First-principles data

silylated a-SiO2 (OSiMe3: 2.1 nm⁻², OH: 2.1 nm⁻²), etch step (*O)3Si(OH) + HF(g) → (*O)2SiF(OH) + *OH (HF breaking the Si-O back bond), at the Si that starts bonded to O at 1.60, O at 1.61, O at 1.62 and O at 1.65 Å, whose 1.60 Å bond breaks, 1.45 nm² cell by r2SCAN+rVV10 (remark: this method missed its lab check on barriers; one patch of a glass that a learned potential made; one site of one small amorphous model) → activation barrier (from the adsorbed state) 1.42 eV, transition-state energy (relative to the separated reactants) 0.94 eV, reverse barrier 0.49 eV